Relaxed structures from a DFT study of interstitial Al at the Si core of the 90° Shockley partial in SiC (F-43m)

They can include metastable forms and reference structures, such as a clean host or a free molecule. Learned potentials proposed many of the starting structures, and made any amorphous part.

The defect in the dipole's cell (AlC288Si288, charge +1), relaxed in r2SCAN:
577
Lattice="15.0888 -15.1411 0.0158 16.9147 15.1411 -0.0209 0 0 12.3218" pbc="T T T"
Si 17.449 -12.282 0.012
C 12.052 -10.418 0.012
Si 13.834 -9.782 0.011
C 8.44 -7.889 0.02
C 13.822 -7.887 0.009
Si 10.238 -7.255 0.009
Si 15.607 -7.256 0.006
C 15.645 -5.365 0.006
C 20.926 -5.378 0.005
Si 22.699 -4.784 0.021
Si 6.584 -4.727 0.022
Si 12.101 -4.742 0.011
Si 17.434 -4.733 0.003
C 22.753 -2.9 0.023
C 27.844 -2.918 0.007
C 6.488 -2.821 0.023
C 12.235 -2.85 0.024
C 17.542 -2.844 0
Si 2.865 -2.199 0.015
Si 14.068 -2.198 0.012
C 2.612 -0.31 0.034
C 14.3 -0.309 -0.003
Si 0.802 0.321 0.005
Si 6.026 0.383 0.005
C 16.285 2.214 -0.004
C 27.266 2.155 0.006
Si 18.086 2.844 -0.006
Si 29.04 2.826 -0.005
Si 12.836 2.907 -0.003
C 18.154 4.734 0
C 23.548 4.678 0.03
C 12.868 4.767 0.003
Si 25.35 5.323 0.006
Si 14.633 5.38 0.001
Si 19.95 5.352 0.005
C 9.338 7.244 -0.004
C 14.635 7.256 0.005
C 19.963 7.25 0.003
Si 11.104 7.854 0.019
Si 16.399 7.888 0
Si 21.75 7.877 0.01
C 11.08 9.714 0.046
C 16.36 9.774 -0.004
C 21.72 9.782 0
Si 12.826 10.355 0.005
Si 18.123 10.406 -0.006
C 18.026 12.297 -0.014
Si 14.467 12.906 -0.017
Si 8.264 -2.245 0.06
Si 23.544 2.752 0.066
Si 24.523 -2.324 0.17
Si 10.976 0.513 0.225
C 25.057 -0.501 0.606
Si 8.816 0.536 1.206
C 26.59 -0.495 1.316
C 13.049 -12.938 1.547
C 14.736 -10.408 1.55
C 20.028 -10.364 1.531
Si 16.501 -9.771 1.548
C 16.489 -7.885 1.546
C 21.773 -7.877 1.538
Si 23.545 -7.29 1.55
Si 18.259 -7.248 1.544
C 18.292 -5.368 1.543
Si 20.067 -4.751 1.545
Si 9.354 -4.71 1.538
Si 14.774 -4.733 1.547
C 20.151 -2.868 1.539
C 9.387 -2.795 1.496
Si 16.706 -2.203 1.542
Si 11.317 -2.143 1.508
C 22.174 -0.382 1.489
C 16.941 -0.317 1.524
Si 18.767 0.313 1.496
Si 30.169 0.31 1.512
C 3.255 2.229 1.533
C 13.652 2.224 1.538
C 18.963 2.2 1.527
C 8.425 2.335 1.467
Si 20.796 2.802 1.533
Si 4.971 2.911 1.52
Si 10.195 2.944 1.526
Si 15.433 2.855 1.538
C 15.497 4.739 1.541
C 20.845 4.706 1.543
C 26.242 4.662 1.541
C 10.217 4.792 1.535
Si 6.691 5.412 1.512
Si 11.989 5.382 1.543
Si 17.276 5.368 1.54
C 17.289 7.259 1.541
Si 13.747 7.873 1.546
Si 19.068 7.887 1.542
C 13.711 9.748 1.548
C 19.036 9.785 1.538
Si 15.459 10.394 1.537
Si 20.812 10.424 1.541
C 15.368 12.279 1.524
Si 17.103 12.928 1.525
C 16.884 14.819 1.519
Si 14.809 -12.297 1.551
Si 11.128 -9.81 1.553
C 11.128 -7.892 1.551
Si 12.929 -7.263 1.553
Si 7.537 -7.249 1.563
C 12.967 -5.362 1.555
C 23.541 -5.445 1.558
C 7.537 -5.319 1.553
Si 25.291 -4.838 1.624
C 3.813 -2.816 1.561
C 14.89 -2.839 1.553
Si 21.926 -2.272 1.553
Si 26.964 -2.331 1.555
Si 5.585 -2.151 1.588
C 5.351 -0.26 1.605
C 11.794 -0.308 1.622
Si 3.473 0.347 1.563
Si 13.528 0.335 1.569
Si 26.267 2.723 1.553
Si 22.651 5.321 1.569
C 11.987 7.243 1.555
C 22.661 7.243 1.552
C 25.263 -2.996 1.714
C 24.384 2.105 1.657
Si 23.921 0.23 1.869
C 9.094 -0.298 2.893
Si 8.582 -2.13 3.05
C 29.275 -0.338 3.011
Si 21.344 0.268 3.018
Si 27.399 0.262 2.963
Si 7.567 2.959 3.021
C 7.576 4.807 3.046
C 15.711 -12.928 3.089
Si 17.457 -12.285 3.093
C 12.048 -10.425 3.091
C 17.392 -10.403 3.086
Si 13.831 -9.786 3.089
Si 19.144 -9.757 3.081
C 8.439 -7.892 3.1
C 13.822 -7.892 3.089
C 19.129 -7.887 3.082
Si 15.606 -7.258 3.085
Si 20.892 -7.27 3.08
Si 10.237 -7.245 3.092
C 15.645 -5.368 3.084
C 20.903 -5.415 3.084
C 10.258 -5.323 3.085
Si 22.669 -4.844 3.091
Si 6.643 -4.652 3.099
Si 12.076 -4.711 3.09
Si 17.432 -4.734 3.082
C 22.677 -3.02 3.088
C 27.846 -2.905 3.102
C 12.15 -2.808 3.086
C 17.539 -2.848 3.08
C 6.633 -2.681 3.098
Si 2.856 -2.201 3.093
Si 14.023 -2.191 3.086
Si 19.33 -2.222 3.076
C 2.624 -0.309 3.085
C 14.311 -0.312 3.114
C 19.55 -0.335 3.054
Si 0.817 0.322 3.07
Si 16.115 0.323 3.086
Si 10.868 0.355 3.089
C 11.014 2.241 3.059
C 16.287 2.212 3.076
C 21.659 2.155 3.096
C 27.241 2.161 3.065
C 5.817 2.349 3.068
Si 18.089 2.841 3.072
Si 29.028 2.816 3.061
Si 12.792 2.858 3.075
C 12.846 4.736 3.081
C 18.158 4.734 3.078
C 23.544 4.677 3.13
Si 25.349 5.32 3.089
Si 9.341 5.401 3.073
Si 14.62 5.364 3.08
Si 19.955 5.354 3.083
C 14.627 7.244 3.084
C 9.337 7.252 3.081
C 19.973 7.261 3.081
Si 11.106 7.847 3.101
Si 16.394 7.881 3.081
Si 21.766 7.896 3.088
C 11.089 9.698 3.128
C 16.356 9.769 3.077
C 21.755 9.822 3.079
Si 12.825 10.357 3.094
Si 18.119 10.403 3.076
C 18.02 12.294 3.067
Si 14.461 12.915 3.056
Si 6.014 0.502 3.218
Si 23.532 2.753 3.186
Si 24.358 -2.349 3.266
C 23.846 -0.515 3.731
Si 8.108 0.507 4.256
C 22.308 -0.502 4.403
C 26.733 -0.383 4.548
C 8.437 2.318 4.549
C 13.034 -12.941 4.622
Si 14.802 -12.303 4.627
C 14.732 -10.413 4.629
C 20.026 -10.362 4.629
Si 11.147 -9.787 4.633
Si 16.498 -9.774 4.626
C 11.139 -7.88 4.63
C 16.487 -7.889 4.625
C 21.775 -7.878 4.621
Si 12.933 -7.253 4.626
Si 18.256 -7.252 4.621
Si 23.545 -7.281 4.636
Si 7.54 -7.241 4.64
C 12.97 -5.355 4.622
C 18.287 -5.375 4.621
C 23.543 -5.429 4.643
C 7.546 -5.306 4.637
Si 20.06 -4.764 4.621
Si 9.361 -4.673 4.629
Si 14.775 -4.732 4.623
C 20.139 -2.892 4.618
C 3.801 -2.835 4.627
C 14.884 -2.843 4.619
C 9.398 -2.741 4.635
Si 21.909 -2.328 4.61
Si 26.958 -2.274 4.632
Si 5.564 -2.151 4.631
Si 11.292 -2.158 4.647
Si 16.702 -2.204 4.617
C 16.947 -0.319 4.619
Si 3.413 0.335 4.644
Si 13.444 0.343 4.641
Si 18.749 0.315 4.601
Si 30.147 0.307 4.569
C 3.249 2.228 4.622
C 13.636 2.221 4.619
C 18.951 2.205 4.615
Si 15.426 2.847 4.615
Si 20.777 2.818 4.62
Si 26.337 2.803 4.638
Si 4.97 2.913 4.618
Si 10.195 2.906 4.596
C 15.492 4.734 4.62
C 20.839 4.718 4.627
C 26.278 4.707 4.624
C 10.214 4.767 4.608
Si 22.646 5.336 4.65
Si 6.694 5.405 4.595
Si 11.984 5.371 4.623
Si 17.274 5.364 4.618
C 11.985 7.235 4.637
C 17.287 7.254 4.62
C 22.662 7.255 4.632
Si 13.746 7.866 4.626
Si 19.067 7.883 4.621
C 13.713 9.74 4.627
C 19.033 9.778 4.615
Si 15.458 10.394 4.616
Si 20.808 10.415 4.617
C 15.365 12.284 4.603
Si 17.103 12.929 4.603
C 16.885 14.822 4.582
Si 25.3 -4.827 4.683
C 25.277 -2.976 4.739
C 5.162 -0.285 4.678
C 11.57 -0.27 4.692
C 24.557 2.139 4.742
Si 24.988 0.257 4.954
C 7.826 -0.28 5.99
Si 21.519 0.259 6.047
Si 19.343 -2.219 6.149
Si 8.316 -2.138 6.095
C 19.642 -0.338 6.099
C 29.359 -0.341 6.126
Si 16.104 0.325 6.146
Si 27.565 0.261 6.081
C 21.692 2.157 6.137
C 5.868 2.258 6.144
Si 7.582 2.934 6.101
C 7.577 4.788 6.129
Si 9.342 5.392 6.144
C 18.024 12.295 6.147
Si 14.467 12.906 6.143
C 15.702 -12.928 6.169
Si 17.447 -12.283 6.168
C 12.053 -10.419 6.173
C 17.39 -10.397 6.166
Si 13.834 -9.782 6.17
Si 19.14 -9.736 6.158
C 8.441 -7.885 6.181
C 13.823 -7.888 6.166
C 19.133 -7.866 6.161
Si 15.607 -7.256 6.165
Si 10.239 -7.247 6.169
Si 20.902 -7.248 6.159
C 15.647 -5.367 6.162
C 20.926 -5.378 6.165
C 10.27 -5.329 6.159
Si 22.699 -4.785 6.181
Si 6.596 -4.702 6.174
Si 12.092 -4.72 6.16
Si 17.434 -4.733 6.161
C 22.754 -2.901 6.183
C 27.843 -2.918 6.168
C 6.521 -2.804 6.17
C 12.196 -2.827 6.158
C 17.544 -2.845 6.155
Si 2.863 -2.2 6.171
Si 14.04 -2.2 6.158
C 2.605 -0.312 6.186
C 14.301 -0.315 6.157
Si 0.799 0.32 6.162
Si 6.042 0.367 6.172
C 16.28 2.212 6.156
C 27.266 2.155 6.167
C 11.066 2.341 6.155
Si 18.083 2.843 6.154
Si 23.544 2.754 6.226
Si 29.04 2.826 6.155
Si 12.826 2.898 6.158
C 18.153 4.733 6.16
C 23.549 4.68 6.191
C 12.864 4.762 6.165
Si 25.35 5.326 6.167
Si 14.63 5.377 6.162
Si 19.95 5.353 6.165
C 9.337 7.243 6.156
C 14.634 7.253 6.166
C 19.965 7.252 6.164
Si 11.103 7.853 6.178
Si 16.398 7.886 6.16
Si 21.754 7.883 6.169
C 11.079 9.714 6.207
C 16.359 9.773 6.157
C 21.728 9.787 6.16
Si 12.825 10.354 6.166
Si 18.122 10.405 6.155
Si 24.523 -2.324 6.33
Si 10.92 0.495 6.291
C 25.057 -0.501 6.767
Si 8.831 0.515 7.337
C 26.59 -0.495 7.477
C 9.409 -2.726 7.617
C 22.175 -0.382 7.649
C 8.443 2.317 7.64
C 13.049 -12.938 7.708
Si 14.808 -12.297 7.71
C 14.735 -10.408 7.709
C 20.024 -10.359 7.687
Si 11.129 -9.809 7.714
Si 16.501 -9.77 7.707
C 11.129 -7.89 7.71
C 16.489 -7.885 7.705
C 21.772 -7.874 7.695
Si 12.931 -7.263 7.707
Si 23.544 -7.289 7.709
Si 7.543 -7.239 7.722
Si 18.258 -7.247 7.702
C 12.972 -5.362 7.702
C 18.292 -5.367 7.702
C 23.541 -5.444 7.718
C 7.548 -5.3 7.713
Si 9.364 -4.672 7.677
Si 14.78 -4.735 7.701
Si 20.067 -4.75 7.704
C 20.151 -2.867 7.698
C 3.814 -2.818 7.717
C 14.897 -2.842 7.695
Si 21.926 -2.271 7.713
Si 26.964 -2.33 7.716
Si 5.588 -2.153 7.719
Si 11.347 -2.155 7.676
Si 16.711 -2.203 7.693
C 11.774 -0.307 7.731
C 16.95 -0.317 7.679
Si 3.452 0.345 7.713
Si 13.527 0.33 7.714
Si 18.773 0.313 7.654
Si 30.168 0.31 7.672
C 3.25 2.23 7.69
C 13.65 2.22 7.701
C 18.965 2.201 7.687
Si 26.267 2.724 7.714
Si 20.798 2.804 7.693
Si 4.964 2.918 7.664
Si 15.434 2.853 7.698
Si 10.198 2.96 7.68
C 15.496 4.737 7.702
C 20.847 4.709 7.704
C 26.243 4.664 7.701
C 10.217 4.8 7.698
Si 22.654 5.325 7.729
Si 6.688 5.416 7.66
Si 11.991 5.386 7.702
Si 17.276 5.368 7.701
C 11.987 7.244 7.716
C 17.289 7.258 7.702
C 22.666 7.25 7.712
Si 13.747 7.874 7.707
Si 19.068 7.887 7.702
C 13.711 9.749 7.709
C 19.036 9.784 7.698
Si 15.459 10.394 7.697
Si 20.813 10.423 7.697
C 15.367 12.279 7.685
Si 17.103 12.928 7.685
C 16.883 14.82 7.678
Si 25.291 -4.837 7.785
C 5.312 -0.264 7.755
C 24.385 2.106 7.817
C 25.263 -2.996 7.875
Si 23.922 0.231 8.03
Si 8.523 -2.171 9.15
Si 27.399 0.262 9.124
C 15.709 -12.927 9.249
C 17.391 -10.401 9.247
Si 13.832 -9.786 9.249
Si 19.142 -9.752 9.239
C 13.823 -7.891 9.247
C 19.128 -7.884 9.242
Si 15.607 -7.258 9.246
Si 20.891 -7.267 9.239
Si 10.239 -7.242 9.249
C 15.646 -5.367 9.244
C 20.902 -5.413 9.244
C 10.264 -5.303 9.237
Si 12.096 -4.735 9.24
Si 17.434 -4.734 9.242
C 22.676 -3.019 9.249
C 12.21 -2.829 9.223
C 17.541 -2.847 9.238
Si 2.857 -2.201 9.25
Si 14.077 -2.192 9.235
Si 19.331 -2.221 9.236
C 2.616 -0.307 9.246
C 9.103 -0.276 9.157
C 19.552 -0.333 9.215
C 29.276 -0.338 9.172
Si 0.811 0.323 9.231
Si 16.131 0.323 9.24
Si 21.345 0.269 9.178
Si 10.957 0.413 9.191
C 16.293 2.213 9.236
C 27.242 2.161 9.226
C 11.022 2.264 9.218
C 5.801 2.37 9.221
Si 18.094 2.843 9.232
Si 29.029 2.816 9.222
Si 12.807 2.871 9.236
Si 7.555 2.995 9.158
C 12.85 4.743 9.242
C 18.161 4.736 9.238
C 7.571 4.827 9.198
Si 25.351 5.322 9.249
Si 9.341 5.41 9.233
Si 14.624 5.369 9.241
Si 19.957 5.355 9.243
C 14.629 7.247 9.245
C 9.337 7.257 9.242
C 19.974 7.262 9.242
Si 16.396 7.883 9.242
Si 21.767 7.896 9.248
C 16.357 9.77 9.238
C 21.756 9.822 9.24
Si 18.119 10.404 9.235
C 18.021 12.294 9.226
Si 14.462 12.915 9.217
Si 17.453 -12.283 9.251
C 12.049 -10.425 9.251
C 8.442 -7.886 9.261
Si 22.669 -4.843 9.252
Si 6.641 -4.659 9.256
C 27.847 -2.904 9.263
C 6.62 -2.682 9.251
C 14.331 -0.315 9.259
Si 5.916 0.518 9.336
C 21.661 2.157 9.256
Si 23.533 2.754 9.347
C 23.546 4.679 9.29
Si 11.107 7.85 9.262
C 11.089 9.7 9.289
Si 12.825 10.358 9.255
Si 24.357 -2.348 9.427
C 23.846 -0.515 9.892
Si 7.942 0.648 10.334
C 22.307 -0.502 10.565
C 26.733 -0.382 10.709
Si 30.148 0.307 10.732
C 8.415 2.37 10.705
C 16.886 14.823 10.746
C 13.035 -12.941 10.784
Si 14.802 -12.302 10.789
C 14.732 -10.412 10.79
C 20.023 -10.355 10.79
Si 11.147 -9.788 10.793
Si 16.499 -9.774 10.788
C 11.139 -7.878 10.788
C 16.486 -7.888 10.787
C 21.774 -7.871 10.781
Si 12.936 -7.258 10.787
Si 18.256 -7.252 10.783
Si 23.545 -7.278 10.798
Si 7.539 -7.247 10.804
C 12.975 -5.36 10.784
C 18.286 -5.374 10.784
C 23.543 -5.427 10.805
C 7.542 -5.306 10.801
Si 20.06 -4.764 10.783
Si 25.3 -4.825 10.844
Si 9.36 -4.701 10.785
Si 14.781 -4.734 10.787
C 20.137 -2.891 10.78
C 3.801 -2.835 10.787
C 9.367 -2.751 10.774
C 14.897 -2.841 10.784
Si 11.48 -2.252 10.804
Si 21.908 -2.328 10.772
Si 26.958 -2.273 10.793
Si 16.713 -2.201 10.779
Si 5.557 -2.15 10.79
C 5.153 -0.283 10.835
C 11.629 -0.258 10.81
C 16.951 -0.317 10.78
Si 3.397 0.337 10.808
Si 18.752 0.317 10.763
Si 13.502 0.366 10.782
C 3.244 2.23 10.781
C 13.649 2.233 10.777
C 18.953 2.206 10.777
Si 20.778 2.818 10.781
Si 26.337 2.802 10.799
Si 4.958 2.926 10.779
Si 10.196 2.915 10.759
Si 15.439 2.854 10.777
C 15.497 4.739 10.78
C 20.84 4.718 10.788
C 26.278 4.707 10.784
C 10.212 4.771 10.769
Si 22.646 5.334 10.811
Si 6.69 5.417 10.756
Si 11.986 5.375 10.786
Si 17.278 5.367 10.779
C 11.985 7.237 10.798
C 17.289 7.256 10.781
C 22.661 7.254 10.793
Si 13.747 7.868 10.787
Si 19.067 7.883 10.782
C 13.714 9.741 10.788
C 19.033 9.778 10.775
Si 15.459 10.395 10.777
Si 20.807 10.414 10.777
C 15.367 12.285 10.763
Si 17.104 12.93 10.764
C 25.277 -2.975 10.9
C 24.557 2.139 10.903
Al 9.644 -0.772 11.115
Si 24.988 0.257 11.115
C 7.85 -0.271 12.1
Si 21.517 0.259 12.209
Si 27.565 0.261 12.243
C 15.704 -12.928 12.332
C 17.391 -10.397 12.329
Si 19.141 -9.737 12.325
C 19.134 -7.867 12.324
Si 20.903 -7.248 12.323
C 10.268 -5.332 12.32
Si 19.342 -2.219 12.313
C 19.64 -0.338 12.263
C 29.359 -0.341 12.288
Si 16.109 0.329 12.309
C 21.691 2.156 12.299
C 5.858 2.267 12.3
C 11.076 2.344 12.308
Si 7.566 2.963 12.273
C 7.572 4.806 12.29
Si 9.342 5.394 12.309
